DFT results

[HSE06 on r²SCAN+rVV10 geometries] sphalerite-type BeO with Mg occupying 25% of the cation sublattice, 0 GPa, Be36Mg12O48 quasirandom supercell, single configuration (remark: not checked against measurements): valence band offset relative to the wurtzite phase (anion-aligned) = -0.10 eV, LUMO level relative to the wurtzite phase's LUMO, aligned at the anions = -0.22 eV
[HSE06 on r²SCAN+rVV10 geometries] GaN with dual cation substitution by Mg (8.33%) and Sn (8.33%) in the layered-hexagonal (h-BN-type) phase, layers held planar, 0 GPa, Ga40Mg4Sn4N48 quasirandom supercell, single configuration (remark: not checked against measurements): valence band offset relative to the wurtzite phase (anion-aligned) = 0.46 eV, LUMO level relative to the wurtzite phase's LUMO, aligned at the anions = 0.13 eV
[HSE06 on r²SCAN+rVV10 geometries] zb-Al0.67Sc0.33N supercell whose cation sublattice is 4.17% silicon and whose anion sublattice is 4.17% carbon, 0 GPa, Al30Sc16Si2C2N46 quasirandom supercell, single configuration (remark: not checked against measurements): valence band offset relative to the wurtzite phase (anion-aligned) = -0.40 eV, LUMO level relative to the wurtzite phase's LUMO, aligned at the anions = -0.51 eV
[HSE06 on r²SCAN+rVV10 geometries] rock salt AlN with Be on 16.7% of the cation sites and Ti on 16.7% of the cation sites, stress-free, one quasi-random Al32Be8Ti8N48 cell (remark: not checked against measurements): valence band offset relative to the wurtzite phase (anion-aligned) = 0.45 eV, LUMO level relative to the wurtzite phase's LUMO, aligned at the anions = -0.39 eV
[HSE06 on r²SCAN+rVV10 geometries] ZnO with dual cation substitution by Li (25%) and In (25%) in the layered-hexagonal (h-BN-type) phase, layers held planar, 0 GPa, Zn24Li12In12O48 quasirandom supercell, single configuration (remark: not checked against measurements): valence band offset relative to the wurtzite phase (anion-aligned) = 0.32 eV, LUMO level relative to the wurtzite phase's LUMO, aligned at the anions = 0.09 eV
[HSE06 on r²SCAN+rVV10 geometries] Si-substituted ZnO in the zinc blende structure, 2.08% of cation sites, charge-balanced by empty cation sites (2.08% of cation sites), 0 GPa, Zn46SiO48 quasirandom supercell, single configuration (remark: not checked against measurements): valence band offset relative to the wurtzite phase (anion-aligned) = 0.07 eV, LUMO level relative to the wurtzite phase's LUMO, aligned at the anions = -0.11 eV
[HSE06 on r²SCAN+rVV10 geometries] Ca-substituted ZnS in the layered hexagonal phase, kept flat, with Ca at 16.7% cation-site occupancy, 0 GPa, Zn40Ca8S48 quasirandom supercell, single configuration (remark: not checked against measurements): valence band offset relative to the wurtzite phase (anion-aligned) = 0.33 eV, LUMO level relative to the wurtzite phase's LUMO, aligned at the anions = -0.50 eV